crystal; symmetry; system; functional; longest Nb bond length in the first coordination shell [Å]; average Poisson strain [%]
Mg₃Nb₂O₈; C2/m, monoclinic; -1.5% [001] uniaxial strain; hybrid DFT (HSE06); 1.910; 0.365